Calculated properties

With DFT-HSE06, we obtain for CsCaMnCl6 [C2] a formation energy of -1.9 eV/atom.